Q: What does r2SCAN give for HfTiPd<sub>6</sub> (P6<sub>3</sub>/mmc)?
A: The formation energy is -0.76 eV/atom.

Task: estimate the r²SCAN+U result for Sr<sub>2</sub>CoTeO<sub>6</sub> (P2<sub>1</sub>/c).
Answer: formation energy -2.24 eV/atom

Q: What does r²SCAN+U give for Ag<sub>2</sub>CrO<sub>2</sub> (P-3m1)?
A: The formation energy is -1.30 eV/atom.

Task: estimate the r²SCAN+rVV10 result for Au<sub>3</sub>PTe<sub>4</sub> (Pmn2<sub>1</sub>).
Answer: formation energy 0.11 eV/atom

Task: estimate the r2SCAN result for Y<sub>2</sub>FeC<sub>2</sub> (C2/m).
Answer: formation energy -0.34 eV/atom

Task: estimate the r²SCAN+rVV10 result for Ba2Mg2CuP3 (P63/mmc).
Answer: formation energy -1.04 eV/atom

Task: estimate the r2SCAN result for LuVO3 (Pnma).
Answer: formation energy -3.27 eV/atom

Q: What does r²SCAN+rVV10 give for CuSn<sub>2</sub>Te<sub>3</sub> (R3m) (no spin)?
A: The formation energy is -0.19 eV/atom.